crystal & space group & case & functional & remark & result \\
\hline
a-In–Ga–Zn–O with cation ratio In:Ga:Zn = 1:4:1 & - & mean spectrum of 8 random O atoms, non-defective cell, melt-quench realization 6, spectrum broadened by 1 eV, photon energies calibrated using the experimental ZnO peak & LAK with a full core hole on r2SCAN geometries & such values missed their lab check; a learned potential made the glass & photon energy at which the O K-edge absorption cross section first reaches 0.25 Mb 532.25 eV; normalized first moment of the O K-edge XAS spectrum over 528–548 eV 538.64 eV; O K-edge absorption peak energy (single peak) 535.0 eV \\
a-In–Ga–Zn–O with cation ratio In:Ga:Zn = 3:1:1 & - & O atom (bonded to 4 In; 3.99 Å from the defect) at an O vacancy holding two H (charge +2; as one H on metal and a hydroxyl; the missing O was bonded to 2 In and 1 Ga; nearest metals Ga at 1.7 Å, In at 2.3 Å, In at 2.9 Å, In at 3.3 Å and Zn at 3.4 Å) & r2SCAN meta-GGA & such values missed their lab check; a learned potential made the glass; includes a lasting rearrangement of the glass & C_Q (e²qQ/h) of ¹⁷O 2.87 MHz; quadrupole asymmetry parameter η 0.67 \\
Ir(acac)(CO)2* → Ir(CO)2* + acac* on Ir(111) with 5.6 NH nm⁻² preadsorbed & - & 1.61 nm² cell, acac: acetylacetonate & harmonic transition-state theory on r2SCAN+rVV10//rev-vdW-DF2 & the same calculation in rev-vdW-DF2 missed its lab check on clean surfaces' barriers; the layer has a lower arrangement that the search missed; the barrier may be far too high, as the path may not begin at the reactant's lowest pose; the layer rearranges into a higher form than its reference, and a lower one may exist; the search may have missed a lower arrangement of the layer; DFT didn't follow the whole path; may be too fast, as any rise to the separated fragments isn't counted & lg(k_fwd/s⁻¹) at 200 °C -5.5; lg(k_fwd/s⁻¹) at 300 °C -2.2; lg(k_fwd/s⁻¹) at 400 °C 0.2; log10(s_r) at 300 °C, with s_r the reactive sticking coefficient without blocking by the layer 0.0 \\
cubic Y2O3 & Ia-3 & Cl on O's site, net spin 0 μB at charge +1 and 1 μB at charge 0 & HSE06 hybrid DFT & - & E(+/0) - E_VBM 4.88 eV; E_CBM - E(+/0) 0.77 eV \\
the gas-phase protolysis SiH3N(CH3)2 + (CH3)3CNH2 → SiH2(N(CH3)2)(NHC(CH3)3) + H2 & - & - & ωB97M-V//ωB97X-D3(BJ) & - & ΔH of reaction at 298 K -61.1 kJ mol⁻¹; reaction Gibbs free energy (T = 100 °C, p = 1 bar) -39.0 kJ mol⁻¹; reaction Gibbs free energy (T = 200 °C, p = 1 bar) -32.6 kJ mol⁻¹; reaction Gibbs free energy (T = 300 °C, p = 1 bar) -26.6 kJ mol⁻¹; reaction Gibbs free energy (T = 400 °C, p = 1 bar) -20.6 kJ mol⁻¹ \\
BN & F-43m & B-on-N antisite defect, charge +3, spin 1/2, about C1 symmetry, nucleus: N with 4 B at 1.55 to 1.58 Å, 2.02 Å from the atom with the most spin & HSE06 hybrid DFT & this charge is never the stable one & ¹⁴N A-tensor eigenvalue of smallest magnitude 23.8 MHz; ¹⁴N A-tensor eigenvalue of intermediate magnitude 23.8 MHz; A(¹⁴N) principal value (largest in magnitude) 43.4 MHz; core contribution to A_iso(¹⁴N) -5.76 MHz \\
H interstitial near the amorphous ZrO2/amorphous Al2O3 interface & - & amorphous ZrO2 layer, 4.2 Å away from interface 2, bonded to 1 oxygen when the charge is +1 and to 2 zirconium when it is -2 & HSE06 hybrid DFT & one site in one model; the H stays a proton, with its electrons on the stack's own atoms & net spin moment, q = 0 1 μ_B; nearest-neighbour distance of the H atom (H–O), q = 0 0.964 angstrom; intrinsic atomic orbital charge, H atom, q = 0 0.39 e; largest atomic Hirshfeld spin population, on Zr, charge state 0 0.44 μ_B \\
AlCl3 adsorbed on Al-terminated Al3Ta(110) precovered with 8.6 Cl per nm² & - & 1.4 nm² cell & optB88-vdW//rev-vdW-DF2 & the same calculation in rev-vdW-DF2 missed its lab check on clean surfaces; the surface itself rearranges; the layer rearranges into a higher form than its reference, and a lower one may exist; an adsorbed state may be short-lived; the layer has a lower arrangement that the search missed; may include a further rebuilding of the surface & adsorption energy E_ads (negative = bound) -0.23 eV; change in adsorption energy relative to the clean surface (positive = weaker binding) 2.07 eV \\
gas-phase abstraction Ru(cod)(CO)3 + Cl → Ru(cyclo[CH2CH2CHCHCH2CHCHCH])(CO)3 + HCl & - & cod: 1,5-cyclooctadiene & PBE0-D3(BJ)//ωB97X-D3(BJ) & the same calculation in ωB97M-V missed its lab check on transition metals' reaction enthalpies & ΔH of reaction at 298 K -79.9 kJ mol⁻¹ \\
hydroxylated α-Al2O3(0001), with 15.3 bridging OH per nm² & - & band of the bend of OH bonded to two Al (mixed with the bend of CH bonded to two C; the 4th highest in wavenumber of 4 such; one mode per cell) at the reacting site after the step O-H* + Hf(MeCp)2Me(OMe) → O-Hf(MeCp)2(OMe)* + CH4, 1.4 nm² cell & r2SCAN+rVV10 & such values missed their lab check in r2SCAN+rVV10; the product may have lower forms; less sure, as it couples to atoms that were held & harmonic frequency 618 cm-1 \\
intermediate in the aqueous oxidation of the Si-Si bond of Si(OH)3-SiH2PH2 (a cluster model of phosphorus-doped silicon) by HO2⁻ & - & 3 further explicit waters, etchant at 1 mol/L, multistep oxidation; at this point: adduct & ωB97M-V/SMD//B3LYP-D4 & - & Si–Si(leaving group) Wiberg bond index 0.80; q_IAO(central Si) 1.52 e; leaving-silicon IAO charge 0.26 e \\
HfZrO4 & Pc & La on Zr's site next to Ta on Hf's site, polar orthorhombic phase, Hf and Zr in alternate (001) planes, charge -1, spin 1/2, about C1 symmetry, nucleus: Zr with 7 O at 2.04 to 2.26 Å, 3.45 Å from the atom with the most spin & DD-PBE0 on HSE06 geometries & hardly checked against measurements for such a metal; the isotropic part is numerically unsure by about 3 MHz; the isotropic part lacks core polarization & ⁹¹Zr isotropic hyperfine coupling constant -6.86 MHz \\
F⁻ attack on a Zr(OH)F2-OZr(OH)3 cluster representing ZrO2 with Zr–O bond rupture in aqueous medium & - & 3 additional explicit waters, etchant concentration 1 mol/L, via initial coordination of the entering group to the metal & r2SCAN-D4/SMD//B3LYP-D4 & this method missed its lab check; the change with temperature is unreliable; the metal has fewer neighbors than in many solids, so may react far more easily than its film; the metal may hold too few waters; ωB97M-V's barriers on metals are below measured ones; forms with a further bridge, which can be much lower, were left out & log10 k (Eyring, per bond, k in s⁻¹, 80 °C, 1 M etchant) 3.9 \\
an As dangling bond (backed by one As, one Ga and one In) near the interface of Al2O3 on As-terminated In0.5Ga0.5As(001) & - & 1.3 Å into the In0.5Ga0.5As from interface 1, the upper As-terminated (001) face of In0.5Ga0.5As against Al2O3, total charge 0, reaction: As• + NH3 → As-NH2 + H & r2SCAN meta-GGA & one path at one site in one model; the released atom ends up bonded, not free; an end point may not be fully relaxed; may include a change elsewhere in the stack; more than one step, with one saddle converged; not checked against measurements & ΔE‡ (forward) 3.02 eV \\
Ti at the Σ3 (112)[1-10] symmetric tilt grain boundary in bcc W & - & one solute atom per 0.74 nm² & DFT (PBEsol) & the same calculation in r2SCAN missed its lab check & E_seg at the most favorable segregation site, relative to a substitutional site in bulk W (negative if bound) 0.20 eV \\
perovskite-type BaZrO3 with 2 Gd and 1 vacancy, both on the Ba sublattice, per 8 formula units & - & lowest-energy configuration found, zero stress, Pmm2, pseudocubic axes a ≤ b ≤ c & DFT (PBEsol) & not checked against measurements; includes local shifts around the defects & average polar displacement of Zr along a 0.088 angstrom; average polar displacement of Zr along b 0.000 angstrom; average c-axis polar displacement of zirconium atoms 0.000 angstrom \\